DFT results

Formula & Symmetry & Functional & Lowest optical-branch frequency at the BZ center (negative for an imaginary mode) [cm^-1] \\
\hline
potassium titanium niobium oxide KTi2NbO6 & #12 & SevenNet-0 (machine-learned potential) & -40.65 \\
W-Co-Ag compound W3Co4Ag & #156 & PET-OMat-S (machine-learned potential) & 21.54 \\